First-principles data

| Compound | Space group | Case | Theory | Remark | Result | observed |
|---|---|---|---|---|---|---|
| WTiMo₂S₈ | No. 187 | - | r2SCAN+D3(BJ) | - | lattice constant a 3.204 Å; lattice constant c 24.52 Å | - |
| Si₃Ge₃N₈ | No. 6 | neutral vacancy on the Si sublattice (VSi) (site 1 of 3), 28-atom cell, μi = μi(pure element) | PBE | doubtful: it includes the strain energy of another functional's geometry | formation energy 10.90 eV | - |
| SiC | No. 166 | (112̄0) surface plane, 4.6 Å thin film | PET-OMAD-S (machine-learned potential) | - | surface energy 2.48 J/m2 | SiC (hexagonal, P63mc): mean surface energy 3 J/m² |
| GaAs | - | (110) film, about 10 Å thick, with P for the outermost As | PBE | - | ionization potential 5.10 eV | - |
| LiMgZnMn₃O₈ | No. 160 | - | PBEsol | - | volume 9.8 Å³/atom | - |
| SnSi₅C₆ | No. 156 | neutral Sn-on-Si antisite defect (SnSi) (site 4 of 5), 48-atom cell, μi = μi(pure element) | MACE-MPA-0+D3(BJ) (machine-learned potential) | - | formation energy 2.64 eV | - |
| HfSSe | P3m1 | sheet, 1 layer | MS2 | doubtful | electron affinity 5.02 eV | - |
| InGa₄P₅ | No. 44 | neutral In-on-Ga antisite defect (InGa) (site 2 of 2), 30-atom cell, μi = μi(pure element) | MACE-MPA-0+D3(BJ) (machine-learned potential) | - | formation energy 0.62 eV | - |